SiO2(101) (α-cristobalite, 4.9 single silanols/nm²), band of the O-H stretch of OH bonded to Ge (one mode per cell) at the reacting site before the step Ge-O-H* + HfCl4 → Ge-O-HfCl3* + HCl (earlier: GeCl4 binds at O-H and loses Cl as HCl, then H2O replaces the grafted group's Cl with OH, releasing HCl (three times)), cell area 1.6 nm² by rev-vdW-DF2 (remark: such values missed their lab check in r2SCAN+rVV10) → harmonic frequency 3675 cm^-1